DFT results

When Ag3 Cd3 Mg2 [P-6m2] is calculated with r2SCAN+D3(BJ) (remark: doubtful), the density of states N(E) averaged over approximately EF ± 0.4 eV is 0.274 states/eV per atom.

When lithium incorporated on the zinc sublattice (next to 2 Ag, 2 Ti and 8 Zn) in Ag1 Ti1 Zn6 [P4/mmm] (1 in 24) is calculated with DFT-PBEsol, the density of states N(E) averaged over approximately EF ± 0.4 eV is 0.366 states/eV per atom.

We ran DFT-PBEsol on Hf substituting for Y (6-fold site) in Y5In3 [C2/c] (1 in 20) (remark: doubtful: the average over energy may be far from the value at the Fermi level itself, and can even change the other way) and found that its density of states N(E) averaged over approximately EF ± 0.4 eV is 0.983 states/eV per atom.

We ran DFT-PBEsol on a neutral oxygen monovacancy (next to 1 Cr and 3 Fe) in Cr1 Fe2 O5 [C2/c] (48-atom cell) and found that its density of states N(E) averaged over approximately EF ± 0.4 eV is 0.711 states/eV per atom, its spin polarization P close to the Fermi level is 1.29 %, its total spin magnetic moment of the cell is 0.104 μ_B and its largest on-site spin moment is 2.044 μ_B.